Relaxed structures from a DFT study of interstitial O near the interface of Al2O3 on Al0.25Ga0.75N(0001)

They can include metastable forms and reference structures, such as a clean host or a free molecule. Learned potentials proposed many of the starting structures, and made any amorphous part.

A periodic cell (Al142Ga112H8N150O159, charge -1, net moment 1 μB), relaxed in HSE06:
571
Lattice="11.037 11.47 0 -11.92 11.47 0 -0.3357 -0.4538 23.5157" pbc="T T T"
N -8.434 12.353 0.017
N 3.053 12.352 0.014
N -6.345 14.648 0.04
N 5.134 14.647 0.041
N 2.53 3.995 0.125
N -0.528 4.79 0.119
N -3.637 5.491 0.069
N 0.802 10.085 0.06
N -3.196 13.86 0.134
N 2.088 15.465 0.115
N -0.966 16.274 0.087
N -4.079 16.962 0.066
N 0.358 21.558 0.068
N 0.356 1.678 0.208
N 4.709 6.288 0.209
N -4.561 8.588 0.178
N 6.921 8.592 0.189
N -7.539 9.323 0.25
N -0.07 13.138 0.163
N 8.283 13.865 0.158
N 4.266 17.758 0.203
N 1.735 7.078 0.284
N -1.436 7.837 0.318
N 3.947 9.326 0.255
N -2.354 10.905 0.293
N 9.115 10.918 0.333
N -5.407 11.622 0.279
N 6.095 11.631 0.321
N 1.291 18.552 0.279
N -1.881 19.31 0.326
Al -6.749 12.926 0.726
Al 4.732 12.926 0.73
Ga -9.739 13.645 0.73
Ga 1.741 13.645 0.728
Ga -1.418 14.472 0.697
Ga -4.57 15.184 0.677
Ga 6.905 15.186 0.692
Ga -1.003 3.002 0.757
Ga 1.221 5.253 0.809
Ga -1.909 5.997 0.808
Ga -4.943 6.761 0.78
Ga -8.915 10.62 0.763
Ga 2.564 10.622 0.761
Ga -0.524 11.34 0.802
Al -3.649 12.155 0.819
Ga -7.599 15.932 0.775
Ga 3.875 15.932 0.769
Ga 0.779 16.722 0.8
Ga -2.348 17.462 0.808
Ga -5.383 18.231 0.784
Al 3.04 19.04 0.848
Ga -0.964 22.805 0.815
Al 3.486 7.572 0.853
Ga 0.353 8.351 0.854
Ga -2.812 9.088 0.889
Ga 8.667 9.087 0.905
Al -5.82 9.829 0.854
Al 5.663 9.834 0.865
Al 7.842 12.185 0.887
Ga -0.09 19.817 0.859
N -1.368 14.447 2.622
N -0.965 2.964 2.709
N 4.316 4.487 2.736
N -4.961 6.793 2.733
N 6.513 6.799 2.734
N 3.393 7.56 2.738
N -5.831 9.877 2.738
N 5.655 9.892 2.748
N -8.932 10.667 2.724
N 2.549 10.667 2.72
N -0.534 11.373 2.742
N -3.706 12.086 2.668
N -6.753 12.866 2.672
N 4.732 12.863 2.671
N -9.77 13.635 2.704
N 1.717 13.635 2.695
N -4.518 15.188 2.687
N 6.955 15.191 2.689
N 3.873 15.958 2.725
N 0.802 16.771 2.747
N 2.951 19.027 2.733
N 1.235 5.3 2.76
N -1.87 6.004 2.761
N 0.388 8.305 2.793
N -2.757 9.073 2.8
N 8.723 9.083 2.82
N 10.946 11.366 2.756
N 7.801 12.148 2.763
N -2.317 17.474 2.761
N -0.056 19.771 2.798
Ga -3.162 13.895 3.2
Ga 2.545 3.973 3.345
Ga -7.616 9.36 3.348
Al -5.421 11.642 3.318
Al 6.06 11.653 3.339
Al -8.477 12.399 3.342
Al 3.002 12.4 3.339
Ga -6.271 14.662 3.332
Ga 5.194 14.663 3.321
Ga 2.105 15.44 3.346
Ga 0.363 1.692 3.36
Ga -0.534 4.742 3.381
Ga -3.652 5.499 3.357
Ga 4.748 6.285 3.36
Al 1.676 7.044 3.378
Ga -1.415 7.799 3.381
Ga -4.527 8.575 3.399
Ga 6.947 8.58 3.406
Ga 3.863 9.367 3.351
Ga 0.802 10.119 3.398
Ga -2.32 10.881 3.387
Ga 9.162 10.881 3.398
Ga -0.084 13.174 3.373
Ga 8.291 13.941 3.357
Ga -0.97 16.2 3.369
Ga -4.098 16.971 3.367
Ga 4.306 17.751 3.352
Al 1.236 18.507 3.376
Ga -1.859 19.259 3.399
Ga 0.364 21.578 3.403
N -2.712 13.397 4.941
N -5.41 11.637 5.222
N 6.09 11.658 5.239
N 0.311 1.713 5.317
N -2.695 2.472 5.316
N 2.519 3.973 5.296
N -0.558 4.692 5.34
N -3.672 5.538 5.312
N -6.685 6.317 5.309
N 4.776 6.323 5.321
N 1.659 7.03 5.276
N -1.436 7.796 5.332
N -7.644 9.384 5.298
N 3.841 9.388 5.302
N -10.655 10.119 5.347
N 0.84 10.114 5.34
N -2.259 10.72 5.33
N -8.512 12.369 5.26
N 2.998 12.358 5.254
N -0.034 13.18 5.324
N -6.297 14.7 5.296
N 5.208 14.688 5.279
N 2.122 15.447 5.297
N -0.97 16.165 5.313
N -4.162 17.109 5.305
N 1.226 18.504 5.273
N -1.894 19.284 5.347
N -4.494 8.551 5.352
N 6.977 8.603 5.355
N 9.177 10.832 5.351
Al -0.976 2.949 5.949
Ga -4.063 3.73 5.919
Ga 4.27 4.52 5.904
Ga -1.877 6.006 5.924
Al -4.953 6.803 5.908
Al 6.5 6.876 5.921
Ga -8.054 7.581 5.915
Ga 3.414 7.591 5.923
Ga 0.343 8.327 5.934
Al -2.733 9.033 5.935
Al 8.736 9.076 5.936
Ga -5.851 9.863 5.909
Ga 5.625 9.892 5.919
Al -8.929 10.629 5.924
Al 2.556 10.634 5.925
Ga -0.519 11.394 5.947
Ga -3.606 12.035 5.885
Ga 7.85 12.145 5.927
Ga -6.734 12.901 5.914
Ga 4.749 12.903 5.903
Ga 3.883 15.981 5.892
Ga 0.781 16.712 5.941
Ga -2.331 17.432 5.936
Ga -0.103 19.781 5.936
Ga -0.088 -0.09 5.965
Ga 2.092 2.187 5.951
Ga 1.205 5.255 5.953
Ga 1.698 13.657 5.959
Al -1.414 14.389 5.964
Ga -4.727 15.452 6.118
O -3.098 14.77 6.465
N 4.187 4.529 7.842
N -4.947 6.818 7.798
N 6.5 6.866 7.81
N -2.728 9.106 7.831
N 8.749 9.1 7.835
N -8.919 10.607 7.826
N 2.571 10.611 7.828
N -3.635 12.21 7.83
N 3.84 15.976 7.835
N -0.058 -0.052 7.924
N 2.044 2.23 7.931
N -0.985 2.906 7.862
N -4.038 3.706 7.873
N 1.216 5.237 7.93
N -1.872 6.017 7.867
N -8.04 7.636 7.869
N 3.416 7.635 7.877
N 0.341 8.317 7.885
N -5.891 9.898 7.858
N 5.577 9.9 7.868
N -0.482 11.416 7.915
N 7.851 12.178 7.888
N -6.786 12.929 7.865
N 4.741 12.923 7.855
N 1.679 13.691 7.938
N -1.254 14.361 7.943
N 0.833 16.712 7.922
N -2.32 17.467 7.882
N -0.097 19.783 7.888
N -4.73 15.321 8.07
Al -3.175 14.066 8.234
Ga -6.72 6.308 8.413
Ga 4.739 6.311 8.428
Ga -4.518 8.636 8.434
Ga 5.188 14.714 8.442
Al 0.321 1.688 8.547
Al -2.732 2.452 8.462
Al 2.521 3.982 8.491
Ga -0.592 4.724 8.51
Ga -3.646 5.532 8.467
Ga 1.666 7.059 8.511
Ga -1.428 7.804 8.506
Ga 6.95 8.65 8.453
Al -7.616 9.391 8.466
Al 3.853 9.387 8.474
Ga -10.673 10.089 8.535
Ga 0.809 10.096 8.531
Ga -2.282 10.926 8.476
Ga 9.197 10.884 8.503
Ga -5.404 11.701 8.487
Ga 6.068 11.674 8.509
Ga -8.538 12.387 8.515
Ga 2.985 12.389 8.516
Ga -6.433 14.726 8.53
Al 2.14 15.444 8.48
Ga -0.989 16.177 8.505
Ga -4.119 17.066 8.534
Ga 1.244 18.527 8.503
Ga -1.866 19.25 8.504
Al -0.046 13.142 8.569
N -3.151 13.992 10.232
N -2.706 2.478 10.345
N -6.71 6.288 10.335
N 2.622 3.989 10.402
N -3.674 5.546 10.418
N 4.755 6.285 10.352
N -4.543 8.711 10.371
N 6.931 8.716 10.389
N -7.621 9.427 10.365
N 3.853 9.42 10.373
N -2.264 10.903 10.429
N 5.163 14.749 10.381
N 2.215 15.458 10.396
N 0.295 1.685 10.5
N -0.619 4.706 10.483
N 1.684 7.034 10.488
N -1.424 7.771 10.454
N -10.631 10.046 10.503
N 0.851 10.047 10.502
N 9.214 10.889 10.451
N -5.453 11.695 10.458
N 6.026 11.686 10.473
N -8.565 12.362 10.488
N 2.941 12.362 10.49
N -0.116 13.141 10.521
N -6.38 14.739 10.45
N -1.038 16.196 10.486
N -4.12 17.048 10.469
N 1.257 18.508 10.483
N -1.86 19.24 10.456
Ga -4.076 3.726 10.919
Ga 1.213 5.211 10.899
Ga -4.532 15.191 10.86
Ga 0.794 16.677 10.892
Al -1.028 2.938 11.045
Al 4.348 4.576 11.02
Ga -4.977 6.882 10.953
Ga 6.487 6.885 10.985
Ga -7.982 7.609 10.966
Ga 3.485 7.608 10.98
Ga -2.735 9.134 10.988
Ga 8.746 9.111 11.003
Al -5.879 9.929 10.981
Al 5.588 9.922 11.001
Ga -3.619 12.232 10.981
Ga 4.689 12.991 11.033
Al -1.475 14.412 10.977
Al 3.941 16.041 10.987
Ga 2.076 2.232 11.07
Ga 0.333 8.266 11.144
Al -8.93 10.602 11.111
Al 2.551 10.607 11.112
Ga 7.845 12.165 11.06
Ga -6.807 12.975 11.051
Ga 1.654 13.703 11.071
Ga -0.104 19.727 11.141
Ga -1.95 6.025 11.17
Ga -11.981 11.287 11.184
Ga -0.501 11.296 11.18
Ga -2.381 17.489 11.185
H -3.534 12.311 12.527
H 7.892 12.205 12.6
O 1.143 4.994 12.731
O -4.878 7.359 12.721
O 6.588 7.373 12.745
O -6.148 9.919 12.725
O 5.317 9.927 12.741
O -4.597 14.841 12.723
O 0.723 16.46 12.726
O -7.599 7.488 12.771
O 3.866 7.495 12.786
O -2.411 8.97 12.815
O -1.518 14.453 12.832
O 6.895 14.846 12.754
O -7.21 16.242 12.779
O 4.294 16.235 12.756
O -2.853 20.44 12.829
O -1.075 2.981 12.873
O -8.892 10.787 12.91
O 2.579 10.79 12.91
O -7.19 13.473 12.873
O 4.306 13.492 12.856
O 1.874 2.428 12.997
O -2.479 6.122 13.008
O 0.229 7.878 13.05
O -0.245 10.722 12.989
O 1.447 13.898 12.996
O -2.921 17.604 13.02
O -0.206 19.347 13.049
O -0.684 22.2 12.994
Al -3.32 7.659 13.55
Al -6.231 14.852 13.613
Al 5.252 14.859 13.631
Al 0.066 15.02 13.642
Al -3.767 19.132 13.565
Al 0.513 3.556 13.666
Al -6.155 8.302 13.687
Al 5.313 8.314 13.706
Al -3.165 14.317 13.704
Al -2.723 2.855 13.753
Al 3.985 6.058 13.814
Al 0.828 6.379 13.791
Al -7.317 10.742 13.834
Al 4.149 10.755 13.849
Al 3.552 17.519 13.794
Al 0.394 17.842 13.782
Al -0.906 9.199 13.937
Al -1.345 20.664 13.946
Al -8.599 13.629 13.997
Al 2.892 13.631 13.988
Al 1.137 11.147 14.182
Al -10.338 11.151 14.19
O -0.373 5.378 14.614
O -3.23 12.754 14.612
O 8.257 12.756 14.631
O -0.813 16.843 14.599
O 1.97 17.647 14.649
O 2.399 6.177 14.662
Al -2.153 5.716 14.794
O -4.51 8.567 14.752
O 6.966 8.576 14.768
O -6.369 11.861 14.825
O 5.117 11.872 14.828
Al -2.593 17.179 14.788
O -6.371 6.785 14.909
O 5.097 6.798 14.928
O -7.235 9.308 14.863
O 4.234 9.32 14.877
O -7.779 14.992 14.856
O 3.717 14.995 14.853
O -1.895 7.61 14.991
O -8.816 12.148 15
O 2.68 12.146 14.99
O -2.909 15.426 15.019
O -2.329 19.084 14.997
O 0.446 0.802 15.07
O -2.451 3.963 15.053
O 0.752 9.648 15.126
O -1.995 10.2 15.111
O 9.485 10.2 15.12
O 0.006 12.268 15.059
O -5.239 14.382 15.077
O 6.259 14.384 15.088
O 0.308 21.119 15.127
Al -1.751 11.923 15.245
Al 9.733 11.919 15.263
O 0.831 3.356 15.401
Al -4.87 12.561 15.428
Al 6.615 12.558 15.443
O 0.384 14.821 15.383
O -3.959 5.854 15.538
O -4.401 17.328 15.538
Al -3.463 9.544 15.834
Al 8.019 9.545 15.848
Al -4.968 7.244 16.002
Al 6.512 7.247 16.012
Al -3.972 4.141 16.187
Al -4.418 15.607 16.166
Al -0.128 4.743 16.332
Al -0.562 16.21 16.317
Al 2.351 6.341 16.434
O -4.199 11.011 16.401
O 7.286 11.015 16.415
Al -7.397 12.219 16.356
Al 4.087 12.222 16.362
Al 1.915 17.815 16.419
Al 0.109 13.4 16.549
Al 0.551 1.931 16.56
Al -7.45 9.027 16.551
Al 4.027 9.027 16.564
Al -7.563 15.321 16.591
Al 3.918 15.327 16.593
O -8.965 8.098 16.731
O 2.512 8.095 16.74
O -1.164 1.283 16.786
O -1.738 5.697 16.827
Al 0.988 9.11 16.774
O -1.608 12.756 16.769
O -2.174 17.157 16.812
Al 0.548 20.578 16.773
O 0.741 6.126 16.898
Al -1.84 7.476 16.912
O 0.304 17.599 16.878
Al -2.276 18.939 16.908
O -3.495 8.18 16.981
O -5.761 12.803 17.034
O 5.722 12.806 17.044
O -3.931 19.648 16.989
O -8.098 13.726 17.142
O 3.383 13.731 17.14
O -6.171 7.944 17.219
O 5.313 7.951 17.231
O -5.986 15.879 17.231
O 5.494 15.882 17.238
O 3.274 5.107 17.294
O -0.672 8.774 17.303
O -7.524 10.655 17.299
O 3.961 10.66 17.306
O 2.833 16.583 17.286
O -1.112 20.243 17.303
O -0.644 14.882 17.546
O -0.207 3.41 17.556
O -2.982 3.702 17.67
O -3.426 15.171 17.654
Al -4.751 11.75 17.922
Al 6.731 11.755 17.936
Al -2.306 13.854 17.942
Al -1.862 2.385 17.958
O -10.411 12.798 18.002
O 1.064 12.795 17.994
O -9.914 9.805 18.361
O 1.569 9.806 18.359
Al -2.398 5.245 18.563
O -3.429 12.572 18.639
Al -2.84 16.71 18.551
O 8.051 12.575 18.657
Al -8.655 13.703 18.817
Al 2.835 13.706 18.821
O -1.753 7.118 18.869
Al -6.419 7.58 18.941
Al 5.067 7.584 18.95
O -2.195 18.576 18.855
Al -1.197 9.201 18.982
Al -6.031 16.014 19.048
Al -1.639 20.683 18.974
O -5.575 10.7 19.081
O 5.906 10.706 19.094
Al -10.397 11.385 19.102
Al 1.081 11.384 19.098
Al 5.448 16.014 19.059
O 2.104 3.59 19.217
Al 2.933 5.214 19.247
O -2.794 10.015 19.211
O 8.685 10.018 19.222
Al -7.396 10.566 19.212
Al 4.086 10.569 19.217
O -0.632 10.918 19.186
O 1.668 15.06 19.207
Al 2.483 16.69 19.242
O -1.074 22.395 19.184
Al 0.278 3.364 19.338
O 4.651 5.92 19.303
O -7.742 8.729 19.262
O 3.742 8.732 19.264
Al -0.161 14.828 19.326
O 4.205 17.387 19.301
O 1.695 6.558 19.364
O 1.242 18.033 19.357
O -0.921 2.063 19.487
O -0.835 4.842 19.495
Al 1.948 8.363 19.523
O -8.524 11.991 19.47
O 2.955 11.994 19.469
O -1.365 13.53 19.471
O -7.141 14.669 19.532
O 4.349 14.66 19.536
O -1.279 16.307 19.496
Al 1.497 19.836 19.525
O -3.95 5.114 19.579
Al -2.074 11.86 19.554
Al 9.406 11.863 19.572
O -4.392 16.585 19.57
Al -0.178 6.569 19.688
Al -4.371 9.593 19.714
Al 7.11 9.603 19.731
Al -0.629 18.042 19.684
O -4.992 8.005 19.802
O 6.49 8.015 19.815
O 0.129 8.42 19.946
O -0.327 19.897 19.951
O -10.339 11.12 21.02
O 1.143 11.119 21.017
O 0.545 3.528 21.221
O 3.046 5.031 21.178
O -7.502 10.524 21.187
O 3.981 10.526 21.189
O -5.216 13.474 21.211
O 6.271 13.473 21.228
O 0.105 14.995 21.206
O 2.6 16.504 21.171
O -9.438 8.585 21.343
O 2.049 8.584 21.343
O -2.64 11.991 21.274
O 8.846 11.994 21.297
O -8.521 13.667 21.427
O 2.96 13.668 21.424
Al -6.702 14.327 21.419
Al 4.78 14.323 21.428
O -6.132 16.149 21.424
O 5.345 16.148 21.422
O -1.111 17.761 21.445
O -2.546 3.762 21.48
Al -3.893 5.039 21.52
O -0.663 6.28 21.453
O -4.244 9.662 21.483
O 7.234 9.671 21.501
O -2.992 15.233 21.465
Al -4.335 16.511 21.514
O -3.466 6.836 21.603
O -6.664 7.553 21.594
O 4.818 7.553 21.601
O -1.452 9.181 21.6
Al 0.478 9.512 21.628
Al -8.742 11.84 21.551
Al 2.738 11.841 21.552
O -3.907 18.309 21.606
O -1.9 20.663 21.625
Al 0.028 20.985 21.633
Al -0.889 4.461 21.719
Al -1.332 15.937 21.69
Al 2.237 3.551 21.757
Al -4.86 7.985 21.752
Al 6.62 7.988 21.762
Al -3.598 13.504 21.758
Al 7.886 13.506 21.78
Al 1.794 15.021 21.75
Al 4.465 5.808 21.859
Al -7.817 8.916 21.901
Al 3.667 8.919 21.906
Al 4.019 17.278 21.854
Al -1.853 7.449 22.009
Al -2.727 10.38 21.996
Al 8.745 10.39 22.03
Al -2.296 18.925 22.016
H 0.014 1.202 22.704
H -0.387 12.64 22.661
H 1.37 6.648 22.782
H -5.753 11.143 22.771
H 5.79 11.157 22.813
H 0.922 18.126 22.776
